{"compound": "Hf2Ge", "space_group": "P-62m", "system": "Ti_Hf defect (11-fold site), 1-in-18 replacement", "method": "DFT-PBEsol", "substitution energy [eV]": 0.39}
{"compound": "Mg2PdBi", "space_group": "P4/mmm", "system": "Ag_Mg defect, 1-in-16 replacement", "method": "DFT-PBEsol", "substitution energy [eV]": 0.67}
{"compound": "Nb5Si3", "space_group": "P6_3/mcm", "system": "Cd_Nb defect (8-fold site), 1-in-20 replacement", "method": "DFT-r2SCAN", "substitution energy [eV]": 2.83}
{"compound": "Sr2Au3CuGa4", "space_group": "C222", "system": "Sn_Ga defect (site 1 of 3), 1-in-12 replacement", "method": "PET-OMat-S (machine-learned potential)", "substitution energy [eV]": 0.04}